Computed values

formula & symmetry & system & functional & conduction band minimum below the vacuum level [eV] \\
\hline
Ga3Al2AsSb4 & Cm & (010) surface, 8.6 Å film & rev-vdW-DF2 & 4.05 \\